Calculated properties

## MoAgZn₂ in P4/mmm, #123
r2SCAN results
abs. cross section per particle volume (small sphere in water, 400–700 nm): 13 μm²/μm³
abs. cross section per particle volume (small sphere in water, 700–1350 nm): 5.0 μm²/μm³

## AgNiTe₂ in R3̄m, #166
r2SCAN results
site-projected magnetic moment of Ni: 0.49 Bohr magnetons

## ScMg₃Au₂ in Pmc2₁, #26
r2SCAN results
ρλ along the worst axis: 26.6 ×10⁻¹⁶ Ω m²

## SrCrAmO₄ in I4mm, #107
HSE06 results
calculated band gap: 2.71 eV

## KU(BO₃)₂ in R3̄, #148
r2SCAN+U results
effective mass of electrons in the (001) plane: 1.2 m_e
electron effective mass along c: 6.1 m_e

## SrCuPaS4 in P21/m
r2SCAN results
effective mass mn* for electrons 5° away from the c axis: 7.2 m_e
electron mass in a direction 5° away from the perpendicular to the b–c plane: 13 m_e
me* along b: 26 m_e

## Ba₄OSe₂S in Imma, #74
r2SCAN+rVV10 results
splitting of the top two valence bands: 0.01 eV

## La₈Pt₅Au in I4̄, #82
r2SCAN results
ΔHf: -1.05 eV per atom